First-principles data

GGA-PBE gives LaZn2AlAs (P4/nmm) a density of states within about 0.2 eV of the Fermi energy of 0.327 states/eV per atom.
PBE+D3(BJ) gives half-Heusler MgAuSn (pressure: 3 GPa) a density of states within about 0.2 eV of the Fermi energy of 0.317 states/eV per atom and a mean carrier speed at the Fermi energy of 10.84 10⁵ m/s.
PBE+D3(BJ) predicts that TiReSe4 (P-6m2) (at 1 GPa) has a density of states within about 0.2 eV of the Fermi energy of 0.754 states/eV per atom and a spin polarization near E_F of 23.82 %.
GGA-PBEsol gives MoRu₂Ir₂Al₄ (P3m1) a density of states within about 0.2 eV of the Fermi energy of 0.745 states/eV per atom.